Computed values

4H-carborundum, silicon-site indium, 4H, hex. Si site, net charge -1, 1E+20 defects/cc, excl. free-carrier scattering, orientation avg.
functional: r²SCAN + T-matrix and Boltzmann transport
remark: this method missed its lab check on dopants that give free carriers; the defect's scattering is probably a little low
reduction of the lattice thermal conductivity at 300 K: 61 %
added thermal resistivity at 300 K: 3.7 m K/kW